| compound | symmetry | method | result |
|---|---|---|---|
| BaPd2Si | R-3m | r2SCAN | ρ × λ (worst axis) 86.5 ×10⁻¹⁶ Ω m² |
| VPdGa$_{2}$ | P4/mmm | r2SCAN | Bader volume averaged over V sites 12.3 Å3; Bader volume averaged over Pd sites 16.1 Å3; Bader volume averaged over Ga sites 14.6 Å3 |
| SrHf2F11 | Ibam | HSE06 | computed energy gap for one spin direction 9.27 eV |
| CsLiO | Cmce | r2SCAN+rVV10 | CBM effective mass 0.82 m_e |
| SrTaF$_{7}$ | P2$_{1}$/m | r2SCAN | Ta–F nearest-neighbor distance 1.91 Å; Sr–F nearest-neighbor distance 2.48 Å |
| K$_{3}$Yb(SO$_{4}$)$_{3}$ | Cc | r2SCAN | magnetisation μ$_{0M}$ 0.040 T |
| Ba12Pd5Cu | C2/m | r2SCAN+rVV10 | mean Bader effective charge Q$_{B}$ of Ba 0.79 e; mean Bader effective charge Q$_{B}$ of Pd -1.63 e; mean Bader effective charge Q$_{B}$ of Cu -1.38 e |
| Ti$_{3}$PdZn$_{4}$ | P4/mmm | r2SCAN | electric field gradient V$_{zz}$ at Pd -1.15 ×10²¹ V/m²; EFG asymmetry (Pd) 0.00; Pd quadrupolar coupling constant C$_{Q}$ (absolute value) 18.4 MHz; max. NQR freq. (Pd) 5.51 MHz |
| alpha-Ce | Fm-3m | r2SCAN | N(E$_{F}$) 1.59 per eV per atom |
| ZrBrCl$_{2}$ | Amm2 | r2SCAN+rVV10 | Zr–Cl nearest-neighbor distance 2.53 Å; Zr–Br nearest-neighbor distance 2.67 Å |
| ScPd2Au | P4/mmm | r2SCAN | Pd–Au nearest-neighbor distance 2.82 Å; Sc–Pd nearest-neighbor distance 2.82 Å |
| YFePdGe$_{2}$ | I$\bar{4}$m2 | r2SCAN | unscreened plasma frequency 1.93 eV; root-mean-square Fermi velocity 2.55 ×10⁵ m/s; bulk resistivity × electron mean free path 34.7 ×10⁻¹⁶ Ω m²; lowest Drude plasma frequency 1.93 eV; largest principal plasma frequency 1.94 eV; figure of merit ρλ along the optimal transport axis 33.9 ×10⁻¹⁶ Ω m² |
| monoclinic caesium hydrogen sulfate | - | r2SCAN shifted to the HSE06 gap | RI (long-wavelength limit) 1.54; ion-clamped dielectric constant 2.37; refractive index at a wavelength of 589 nm 1.55; double refraction at long wavelengths 0.043; Δn(589 nm) 0.044; V$_{d}$ 82 |
| SmAgS$_{2}$ | P4$_{3}$2$_{1}$2 | r2SCAN shifted to the HSE06 gap | ordinary index n$_{o}$ at 589 nm (E ⊥ c) 2.68; refractive index n$_{c}$ at 589 nm 2.64 |
| NiPS | Pmn2$_{1}$ | r2SCAN | ρ × λ (worst axis) 19.8 ×10⁻¹⁶ Ω m²; spin polarization of the current 27 % |
| K$_{2}$LiCoCl$_{6}$ | P$\bar{3}$m1 | r2SCAN+U+rVV10 | Co–Cl nearest-neighbor distance 2.27 Å; Li–Cl nearest-neighbor distance 2.46 Å; K–Cl nearest-neighbor distance 3.28 Å |
| Sc$_{3}$PdSn$_{3}$ | C2/m | r2SCAN | average volume per atom 22.3 Å^3/atom |
| CaMgZn17 | R3m | r2SCAN | N(E$_{F}$) 0.27 per eV per atom |
| CrFe$_{2}$Ni | Cmm2 | r2SCAN | electric field gradient V$_{zz}$ at Cr -0.85 ×10²¹ V/m²; EFG asymmetry (Cr) 0.77; Cr quadrupolar coupling constant C$_{Q}$ (absolute value) 3.09 MHz; max. NQR freq. (Cr) 1.69 MHz; electric field gradient V$_{zz}$ at Ni -1.03 ×10²¹ V/m²; EFG asymmetry (Ni) 0.20 |
| C$_{7}$H$_{14}$N$_{2}$O$_{4}$ | P$\bar{1}$ | r2SCAN+rVV10 | shear modulus 6.0 GPa; E 16.1 GPa; Poisson's coefficient ν 0.34; density ρ 1.42 g cm⁻³; bulk modulus of elasticity 15.0 GPa; universal elastic anisotropy (A$_{U}$) 1.8 |
| La$_{5}$Sn$_{2}$Si$_{2}$ | Cmce | r2SCAN | computed band gap with SOC 0.00 eV |
| Ti$_{4}$FeCo | P4/mmm | r2SCAN | log-log slope of magnetic moment versus volume 8.56; bulk modulus of elasticity 100 GPa |
| YCu$_{2}$In | Pmma | r2SCAN | interband contribution to ε$_{2}$ at 3 eV 11; interband contribution to ε$_{2}$ at 5 eV 7.1 |
| Y$_{6}$ZnTe$_{3}$Se$_{2}$ | C2/m | r2SCAN+rVV10 | color coordinate L* 61; CIELAB a* 2; yellowness (b*) 6; C*$_{ab}$ 7 |